First-principles data

Formula; Space group; Case; measured; Theory; Remark; Static dielectric constant ε_0
LaAcK2Se4; P2/m, #10; -; -; PBEsol; -; 12
Al2InSc2N5; C2/m, #12; -; -; r2SCAN; -; 44
WLaN3; P2_1/m, #11; -; -; r2SCAN; -; 29
Ca5SrO6; C2/m, #12; -1% biaxial strain parallel to (001); -; PBEsol; -; 17
Nb5TaK2O16; P1, #1; -; -; PBEsol; doubtful: the cell isn't fully relaxed; 22
β-TiAl2O5; Cmcm, #63; -2.4% [010] uniaxial strain; -; r2SCAN; -; 14
Pt2Ti2GeSi; R3m, #160; -; -; PBEsol; doubtful; 23
TaGaBa2O6; Fm-3m, #225; lattice parameters set to Ba2InTaO6 values; -; r2SCAN+D3(BJ)-ATM; -; 170
Cd3Mg2S5; R3m, #160; under 2 GPa; -; PBEsol; -; 8
Ca2Li2AsP; P-4m2, #115; -; -; PBEsol; -; 10
Ga2PAs; Pmc2_1, #26; -; -; PBEsol; doubtful; 13
SrCO3; R3m; -; SrCO3 (phase not stated): static permittivity 8.85 (291 K, at 0.2 MHz); PBEsol; -; 8
La3KCs2Te6; C2/m, #12; -; -; PBEsol; -; 13
MgK2Te2; Ibam, #72; lattice parameters set to K2CdTe2 values; -; PBEsol; -; 9
Al4CO4; Cmc2_1, #36; uniaxial [010] strain of +2%, laterally clamped; -; r2SCAN; -; 6
BaHSBr; P6_3mc, #186; -; -; r2SCAN; -; 7
SrHe2TiF6; Fm-3m, #225; lattice parameters set to CaHe2TiF6 values; -; LDA; -; 7
Y2S3; C2/c; -; -; PBEsol; -; 17
Cd2MgC3N6; C2/m, #12; -; -; PBEsol; -; 11
TaInO4; C2/m, #12; uniaxial [010] strain of +1.5%, laterally clamped; -; r2SCAN; -; 17
Zn4SnSe5; I-4, #82; -; -; PBEsol; -; 13
Zn3AsClI2; Pm, #6; -; -; PBEsol; doubtful; 11
MgCdTeS; Pm; -; -; r2SCAN; -; 8
In4SnO8; C2/m; -; -; PBEsol; doubtful; 11